| Compound | Space group | Functional | Result |
|---|---|---|---|
| Cu3Si2 | R-3m, No. 166 | r²SCAN | r2SCAN resistivity of a square wire of width 8 nm at 300 K, including any spin-orbit correction 17.3 μΩ cm; τ_Drude (300 K, r2SCAN, SOC-corrected where applicable) 9.6 fs; phonon-limited resistivity at 77 K from the Ziman formula (r2SCAN, including any spin-orbit correction) 1.44 μΩ cm; ħω_p (r2SCAN, incl. any SOC correction) 7.05 eV; temperature coefficient of resistivity (TCR) due to electron-phonon scattering at 300 K 0.375 % per K; resistivity anisotropy ρ_max/ρ_min (r2SCAN, with any spin-orbit correction) 1.88 |
| Ti3Ga3C | Fd-3m, No. 227 | r²SCAN | r2SCAN resistivity of a square wire of width 8 nm at 300 K, including any spin-orbit correction 154.5 μΩ cm; τ_Drude (300 K, r2SCAN, SOC-corrected where applicable) 8.9 fs; phonon contribution to the electrical resistivity at 77 K (Ziman formula) 14.69 μΩ cm; ħω_p (r2SCAN, incl. any SOC correction) 2.13 eV; d ln ρe-ph/dT at T = 300 K (r2SCAN, SOC-corrected where applicable) 0.387 % per K; resistivity anisotropy ρ_max/ρ_min (r2SCAN, with any spin-orbit correction) 1.00 |